Simulation summary

FePdAu (No. 63)
functional: DFT (r2SCAN)
electric field gradient Vzz at Au: -2.72 ×10²¹ V/m²
asymmetry parameter η of the Au EFG tensor: 0.40
modulus of the gold nuclear quadrupole coupling e²Qq/h: 36.0 MHz
highest Au NQR frequency: 18.5 MHz

Cs2LiMn(CN)6 (No. 12)
functional: DFT (r2SCAN)
electric field gradient Vzz at Cs: -2.14 ×10²¹ V/m²
asymmetry parameter η of the Cs EFG tensor: 0.10
modulus of the cesium nuclear quadrupole coupling e²Qq/h: 0.178 MHz
highest Cs NQR frequency: 0.038 MHz
electric field gradient Vzz at Li: -0.027 ×10²¹ V/m²
asymmetry parameter η of the Li EFG tensor: 0.12

FeRu4Ir4 (No. 139)
functional: DFT (r2SCAN)
electric field gradient Vzz at Ir: 3.40 ×10²¹ V/m²
asymmetry parameter η of the Ir EFG tensor: 0.31
modulus of the iridium nuclear quadrupole coupling e²Qq/h: 67.0 MHz
highest Ir NQR frequency: 34.0 MHz

Zr2FeIr3 (No. 166)
functional: DFT (r2SCAN)
electric field gradient Vzz at Ir: -21.0 ×10²¹ V/m²
asymmetry parameter η of the Ir EFG tensor: 0.62
modulus of the iridium nuclear quadrupole coupling e²Qq/h: 415 MHz
highest Ir NQR frequency: 220 MHz

RhPtZn4Si2 (No. 187)
functional: DFT (r2SCAN)
electric field gradient Vzz at Pt: 14.0 ×10²¹ V/m²
asymmetry parameter η of the Pt EFG tensor: 0.00

CrCo3Ni12 (No. 123)
functional: DFT (r2SCAN)
electric field gradient Vzz at Cr: -0.21 ×10²¹ V/m²
asymmetry parameter η of the Cr EFG tensor: 0.00
modulus of the chromium nuclear quadrupole coupling e²Qq/h: 0.778 MHz
highest Cr NQR frequency: 0.389 MHz

Ta2NiPt (No. 99)
functional: DFT (r2SCAN)
electric field gradient Vzz at Pt: -17.0 ×10²¹ V/m²
asymmetry parameter η of the Pt EFG tensor: 0.00

AgHgPaBr6 (No. 163)
functional: r2SCAN+rVV10
electric field gradient Vzz at Hg: -2.73 ×10²¹ V/m²
asymmetry parameter η of the Hg EFG tensor: 0.00
modulus of the mercury nuclear quadrupole coupling e²Qq/h: 25.6 MHz
highest Hg NQR frequency: 12.8 MHz

Sc4AuAlC2 (No. 187)
functional: DFT (r2SCAN)
electric field gradient Vzz at Au: 10.8 ×10²¹ V/m²
asymmetry parameter η of the Au EFG tensor: 0.00
modulus of the gold nuclear quadrupole coupling e²Qq/h: 142 MHz
highest Au NQR frequency: 71.1 MHz

Ba8AuO2 (No. 12)
functional: r2SCAN+rVV10
electric field gradient Vzz at Au: 22.1 ×10²¹ V/m²
asymmetry parameter η of the Au EFG tensor: 0.05
modulus of the gold nuclear quadrupole coupling e²Qq/h: 292 MHz
highest Au NQR frequency: 146 MHz

Nb6PdAu (No. 65)
functional: DFT (r2SCAN)
electric field gradient Vzz at Au: 5.31 ×10²¹ V/m²
asymmetry parameter η of the Au EFG tensor: 0.47

Ca6Au2NS (No. 14)
functional: r2SCAN+rVV10
electric field gradient Vzz at Au: 12.3 ×10²¹ V/m²
asymmetry parameter η of the Au EFG tensor: 0.93
modulus of the gold nuclear quadrupole coupling e²Qq/h: 163 MHz
highest Au NQR frequency: 92.3 MHz

IrSI (No. 59)
functional: r2SCAN+rVV10
electric field gradient Vzz at Ir: 5.16 ×10²¹ V/m²
asymmetry parameter η of the Ir EFG tensor: 0.45
modulus of the iridium nuclear quadrupole coupling e²Qq/h: 102 MHz
highest Ir NQR frequency: 52.6 MHz

Ba6Au2N (P21/c)
functional: DFT (r2SCAN)
electric field gradient Vzz at Au: 14.8 ×10²¹ V/m²
asymmetry parameter η of the Au EFG tensor: 0.62
modulus of the gold nuclear quadrupole coupling e²Qq/h: 196 MHz
highest Au NQR frequency: 104 MHz

MnNi4Pt4 (No. 139)
functional: DFT (r2SCAN)
electric field gradient Vzz at Pt: -2.46 ×10²¹ V/m²
asymmetry parameter η of the Pt EFG tensor: 0.03

Ta2Pd9Au (No. 123)
functional: DFT (r2SCAN)
electric field gradient Vzz at Au: 4.19 ×10²¹ V/m²
asymmetry parameter η of the Au EFG tensor: 0.00